Computed values

amorphous ternary oxide containing gallium and zinc in a mole ratio of 1 to 5, O atom (bonded to 1 Ga and 3 Zn; 3.49 Å from the defect) at interstitial H (charge -1; as a hydroxyl; nearest metals Zn at 2.5 Å, Zn at 2.5 Å, Zn at 2.8 Å, Zn at 2.9 Å and Ga at 3.0 Å) by r2SCAN (remark: such values missed their lab check; a learned potential made the glass; metals trap two of the electrons, and in HSE06 such forms are almost never as stable as charge +1; includes a lasting rearrangement of the glass; the sign means little, as η is near 1) => C_Q (e²qQ/h) of ¹⁷O -1.69 MHz, quadrupolar asymmetry 0.93